Formula  Space group  System  Method  Distance between Na and its nearest neighbor Te in the +1 charge state [Å]
rhombohedral Sb2Te3  R-3m, #166  Na interstitial defect  r²SCAN+rVV10  3.00